Compound & Space group & Case & Functional & Remark & Result \\
\hline
the gas-phase dissociative ionization e⁻ + Zr(OMe)3 → Zr(OMe)2⁺ + OCH3 + 2 e⁻ & - & - & CCSD(T)//ωB97X-D3(BJ) & not checked against measurements & thermochemical threshold energy at 0 K 11.04 eV \\
clean m-WO$_{3}$(001) & - & ligand transfer O* + SF4 → O-SF3* + F*, which hands F to a top W atom (originally bonded to 5 O), 1.08 nm² surface cell & r2SCAN+rVV10 & not checked against measurements; a higher saddle may lie on the way; a lower path may exist & activation barrier (from the adsorbed state) 1.31 eV; transition-state energy (relative to the separated reactants) 0.29 eV; reverse barrier 0.68 eV; overall barrier (largest rise from any state to a later one) 1.31 eV \\
amorphous InGaZnO_x (In/Ga/Zn molar ratio 1/3/6) & - & Zn atom (neighbours O at 1.96, 2.04, 2.12 and 2.19 Å; H at 1.70 Å; nearest metal Zn at 2.86 Å; 1.7 Å from the defect) at interstitial H (charge 0; as H on metal; nearest metals Zn at 1.7 Å, Zn at 1.7 Å, Zn at 2.6 Å, Zn at 3.3 Å and Ga at 3.4 Å) & HSE06 on r2SCAN geometries & a learned potential made the glass; the structure isn't a minimum in HSE06; the isotropic part lacks core polarization; this form is never the stable one in HSE06 & isotropic ⁶⁷Zn hyperfine coupling 36.2 MHz; principal ⁶⁷Zn hyperfine value (smallest in size) 30.0 MHz; principal ⁶⁷Zn hyperfine value (middle in size) 33.1 MHz; principal ⁶⁷Zn hyperfine value (largest in size) 45.5 MHz \\
4H-SiC(0001) with a monolayer of OH (one on each top Si site) & - & Zr atom (in C8H26N4Zr; bonded to 4 N, and to 3 O of the surface) of reacted Zr(NMe2)4 (turned into C8H26N4Zr (with H2 from the slab, on O)), adsorbed at a surface density of 1.02 × 10¹⁴ per cm² & HSE06 ΔSCF on r2SCAN+rVV10 geometries & its lab check passed, but had no case like this; an idealized termination; its calibration, in a metal, may not carry over; other products may be lower; less sure for a transition metal in a compound & core-level Zr 3d5/2 binding energy (from the vacuum level of the adsorbate-free surface, calibrated to one measured line) 186.21 eV \\
Ir & #225 & isolated 1.11 nm thick (111) slab, slab of 5 atomic layers, ordered H adlayer (7.8 atoms/nm²) on the top surface, 300 K, transport along [10$\bar{1}$], projected onto atomic spheres & r2SCAN meta-GGA & - & share of the ballistic conductance (on the adsorbed H) 0.1 %; share of the ballistic conductance (layer 1 from the top) 19.5 %; share of the ballistic conductance (layer 2 from the top) 17.7 %; share of the ballistic conductance (layer 3 from the top) 16.9 %; share of the ballistic conductance (layer 4 from the top) 21.4 %; share of the ballistic conductance (layer 5 from the top) 24.5 % \\
w-AlN & - & Cd at the Al position, -1 charge state, 1 × 10²⁰ defects per cm³, excluding scattering by free carriers, isotropic average & HSE06 (partly with r2SCAN force constants) + T-matrix and Boltzmann transport & the same calculation in r2SCAN missed its lab check on dopants that give free carriers; the defect's scattering is probably a little low; from a small supercell, whose images affect the defect strongly & lattice thermal conductivity at 300 K (free paths limited by boundaries to 20 nm) 29.0 W/(m K); lattice thermal conductivity at 300 K (free paths limited by boundaries to 100 nm) 59.8 W/(m K); lattice thermal conductivity at 300 K (free paths limited by boundaries to 1000 nm) 90.5 W/(m K) \\
gaseous RuI(CO)⁺ & - & triplet, cation of: carbonyliodoruthenium & ωB97X-D3(BJ) & - & harmonic wavenumber (mode 1 of 6 in ascending order) 92 cm-1; harmonic wavenumber (mode 2 of 6 in ascending order) 285 cm-1; harmonic wavenumber (mode 3 of 6 in ascending order) 395 cm-1; harmonic wavenumber (mode 4 of 6 in ascending order) 448 cm-1; harmonic wavenumber (mode 5 of 6 in ascending order) 488 cm-1; harmonic wavenumber (mode 6 of 6 in ascending order) 2239 cm-1 \\
fluorine-modified amorphous HfO$_{2}$ in which 1.7 out of 6.7 OH per nm² have been substituted by F & - & reaction OH(surface) + HF(g) → F(surface) + H2O(g), 1.20 nm² surface cell & rev-vdW-DF2//r2SCAN+rVV10 & not checked against measurements; one patch of a glass that a learned potential made & mean reaction energy (from zero up to this coverage) -0.59 eV; mean reaction energy (from 0.8 per nm² up to this coverage) -0.47 eV \\